| Crystal | Symmetry | System | Method | Remark | Result |
|---|---|---|---|---|---|
| Sn₂CuPdLa | P2₁/m | (100) surface, film 9.1 angstroms in thickness | hybrid DFT (HSE06) | - | DOS near EF (about ±0.2 eV) 0.502 states/eV per atom |
| Hf4SnGe | P4/mcc | (101) surface, 6.3 Å film | DFT (PBEsol) | - | DOS near EF (about ±0.2 eV) 0.953 states/eV per atom |
| GaNi₂Ca | P6₃/mmc | (10-10) surface, film 10.6 angstroms in thickness | vdW-DF3-opt1 | doubtful | DOS near EF (about ±0.2 eV) 0.791 states/eV per atom |
| V3Mo2Cr4 | P-3m1 | (10-10) surface, 14.4 Å film | hybrid DFT (HSE06) | - | DOS near EF (about ±0.2 eV) 0.508 states/eV per atom |
| NiNb | P4/mmm | (110) surface, film 13.4 angstroms in thickness | DFT (r2SCAN) | - | DOS near EF (about ±0.2 eV) 0.960 states/eV per atom |
| MnTaTi | - | (110) slab, ca. 11 Å thick | hybrid DFT (HSE06) | - | DOS near EF (about ±0.2 eV) 0.540 states/eV per atom |
| ZnPt₃V₂ | P4/mmm | (110) surface, film 7.7 angstroms in thickness | SOGGA | - | DOS near EF (about ±0.2 eV) 1.021 states/eV per atom |
| Ti6ZnAs2 | P-62m | (10-10) surface, 17.8 Å film | HSE12s | - | DOS near EF (about ±0.2 eV) 0.652 states/eV per atom |
| Ni₄Ir | - | (100) slab, roughly 8 Å in thickness, corresponding to a {310} face of the cubic parent | BEEF-vdW | - | DOS near EF (about ±0.2 eV) 1.508 states/eV per atom; near-EF spin polarization -36.37 %; largest atomic spin magnetic moment 0.766 μB |
| CuAgLa₂ | Pmn2₁ | - | hybrid DFT (HSE06) | - | DOS near EF (about ±0.2 eV) 0.525 states/eV per atom |
| Ca | - | (0001) slab, thickness of about 13 Å, with substitution of the outermost Ca by La | DFT (PBEsol) | - | DOS near EF (about ±0.2 eV) 2.478 states/eV per atom |
| MoTi₃C₄ | C2/m | (010) surface, film 7.6 angstroms in thickness | BEEF-vdW | - | DOS near EF (about ±0.2 eV) 0.379 states/eV per atom |
| Y6Au5Sn | Cmmm | (010) surface, 7.6 Å film | r²SCAN+D3(BJ) | - | DOS near EF (about ±0.2 eV) 0.665 states/eV per atom |
| LiRuO3 | R3c | (11-20) surface, 10.0 Å film | rev-vdW-DF2 | - | DOS near EF (about ±0.2 eV) 0.516 states/eV per atom |
| CaScCu2Ge2 | P-3m1 | (11-20) surface, 6.3 Å film | HSE03 | - | DOS near EF (about ±0.2 eV) 0.555 states/eV per atom |
| Ru₂LaB₂ | Fddd | (010) surface, film 4.5 angstroms in thickness | HSE03 | - | DOS near EF (about ±0.2 eV) 0.504 states/eV per atom |
| Ta₃Zr₂Si₄ | P2₁/c | (010) surface, film 13.6 angstroms in thickness | vdW-DF3-opt1 | - | DOS near EF (about ±0.2 eV) 0.496 states/eV per atom |
| GaNi₂Ca₂C | Immm | (100) surface, film 6.0 angstroms in thickness | DFT (PBEsol) | doubtful | DOS near EF (about ±0.2 eV) 0.531 states/eV per atom |
| RuMoV | P4/nmm | (100) surface, film 7.5 angstroms in thickness | hybrid DFT (HSE06) | - | DOS near EF (about ±0.2 eV) 0.624 states/eV per atom |
| SnGa₈ | I4/mmm | (110) surface, film 12.3 angstroms in thickness | DFT (PBEsol) | doubtful | DOS near EF (about ±0.2 eV) 0.401 states/eV per atom |
| Ga₂MoTi₂ | P4/mbm | (101) surface, film 12.1 angstroms in thickness | hybrid DFT (HSE06) | - | DOS near EF (about ±0.2 eV) 0.437 states/eV per atom |
| Pb₂AlZr₅ | I4/mcm | (101) surface, film 7.4 angstroms in thickness | DFT (r2SCAN) | - | DOS near EF (about ±0.2 eV) 0.958 states/eV per atom |
| SnAs | P6₃/mmc | - | PBEsol+D3(BJ) | - | DOS near EF (about ±0.2 eV) 0.270 states/eV per atom; mean Fermi speed 9.920 10⁵ m/s |
| Ni₅ZrSc₄ | P4/mmm | (101) surface, film 6.1 angstroms in thickness | hybrid DFT (HSE06) | - | DOS near EF (about ±0.2 eV) 0.475 states/eV per atom |
| Rh₃Ta | P6₃/mmc | (0001) surface, film 4.4 angstroms in thickness | DFT (PBEsol) | - | DOS near EF (about ±0.2 eV) 1.083 states/eV per atom |
| GaZnScCa | F-43m | (110) surface, film 12.2 angstroms in thickness | DFT (LDA) | - | DOS near EF (about ±0.2 eV) 0.573 states/eV per atom |
| AgSr₂Ge₂ | C2/m | (001) surface, film 9.8 angstroms in thickness | r²SCAN+D3(BJ) | - | DOS near EF (about ±0.2 eV) 0.681 states/eV per atom |
| AgY₂Mg | - | (110) slab, thickness of about 10 Å, with substitution of the outermost Ag by Cd | DFT (r2SCAN) | - | DOS near EF (about ±0.2 eV) 1.027 states/eV per atom |
| Mn₂BaPAs | I4mm | - | DFT (PBEsol) | - | DOS near EF (about ±0.2 eV) 0.629 states/eV per atom; near-EF spin polarization -27.34 %; G_VRH 48.40 GPa; E_Hill 122.7 GPa; c11 141.9 GPa; c12 69.75 GPa |
| NiYGe₂ | Cmcm | (001) surface, film 8.3 angstroms in thickness | optPBE-vdW | - | DOS near EF (about ±0.2 eV) 0.476 states/eV per atom |
| AuCuIn4 | P4/mmm | (101) surface, 14.8 Å film | DFT (r2SCAN) | - | DOS near EF (about ±0.2 eV) 0.384 states/eV per atom |
| TiWSiGe₃ | C2 | (100) surface, film 8.4 angstroms in thickness | DFT (r2SCAN) | - | DOS near EF (about ±0.2 eV) 0.445 states/eV per atom |